formula	symmetry	functional	result	observed
indium selenide In3Se4	C2/m, monoclinic	r2SCAN meta-GGA	density ρ 5.56 g/cc; E_compound − E_competing phases 70 meV/atom; atomization energy per atom 3.09 eV per atom	-
Ga2GeTe	Pmn21	r2SCAN+rVV10	density ρ 5.37 g/cc; atomization energy per atom 3.32 eV per atom; density of states at the Fermi level 0.031 per eV per atom	-
Sc4MgHfOs4	P4/m	r2SCAN meta-GGA	density ρ 10.87 g/cc; E_compound − E_competing phases 47 meV/atom; atomization energy per atom 6.08 eV per atom; density of states at the Fermi level 0.46 per eV per atom	-
lanthanum nickel carbide LaNiC	P42/mmc, tetragonal	r2SCAN meta-GGA	density ρ 6.71 g/cc; E_compound − E_competing phases -17 meV/atom; atomization energy per atom 5.73 eV per atom; density of states at the Fermi level 0.37 per eV per atom	-
CaPd2In	Fm-3m	r2SCAN meta-GGA	density ρ 8.03 g/cc; E_compound − E_competing phases 46 meV/atom; atomization energy per atom 3.86 eV per atom; density of states at the Fermi level 0.46 per eV per atom	-
trisilicon tetranitride	P-6, hexagonal	r2SCAN meta-GGA	density ρ 3.19 g/cc; E_compound − E_competing phases 48 meV/atom; atomization energy per atom 5.97 eV per atom	Si3N4 (hexagonal): cohesive energy 5.93 eV per atom (atomization energy from thermochemical data at 298 K); Si3N4 (phase not stated): density 3.2 g/cm³ (fiber)
palladium tin telluride PdSnTe	P213, cubic	r2SCAN+rVV10	density ρ 8.38 g/cc; E_compound − E_competing phases 27 meV/atom; atomization energy per atom 3.91 eV per atom; density of states at the Fermi level 0.25 per eV per atom	-
Pt2IrTeSe5	P2/m, monoclinic	r2SCAN meta-GGA	density ρ 8.78 g/cc; E_compound − E_competing phases 30 meV/atom; atomization energy per atom 4.12 eV per atom	-
DyCuO3	Pnma	r2SCAN+U	density ρ 8.48 g/cc; E_compound − E_competing phases 57 meV/atom	-
intermetallic Rb2KAg9Au6	Pnma, orthorhombic	r2SCAN meta-GGA	density ρ 9.12 g/cc; E_compound − E_competing phases 69 meV/atom; atomization energy per atom 2.80 eV per atom; density of states at the Fermi level 0.25 per eV per atom	-
mercury vanadium oxide Hg2VO3	P-1, triclinic	r2SCAN meta-GGA	density ρ 8.31 g/cc; E_compound − E_competing phases 7 meV/atom; atomization energy per atom 3.92 eV per atom	-
ZrAg2	P6/mmm	r2SCAN meta-GGA	density ρ 9.13 g/cc; E_compound − E_competing phases 19 meV/atom; atomization energy per atom 3.87 eV per atom; density of states at the Fermi level 0.66 per eV per atom	-